First-principles data

A sheet of Sc3CF3 [R-3] (1 layer) was studied in r2SCAN+D3(BJ), where its density of states within about 0.2 eV of the Fermi level equals 0.408 states/eV per atom.
Within DFT-PBEsol, the Ba₂RuO₂Se₂ (0 1 0) surface [C2/m] (d_slab = 10.0 Å) is found to have a work function of 2.8 eV.